DFT results

AgAu5Hf4Pd2 in I4mm, #107, I4mm site ordering, fraction of unlike pairs = 40%
functional: GGA-PBEsol
calculated electronic band gap: 0.00 eV

Au3Co2Cu5Fe2 in Cm, #8, biaxially strained by -1.5% in the (001) plane, cell otherwise fixed
functional: HSE06
calculated electronic band gap: 0.00 eV

CdHgSe5Zn3 in Imm2, #44
functional: mBJ
calculated electronic band gap: 1.72 eV

GeO2 (germanium(IV) oxide) in C2/m, #12
functional: HSE06
calculated electronic band gap: 5.60 eV
measured: GeO2 (rutile, P42/mnm): band gap = 4.68 eV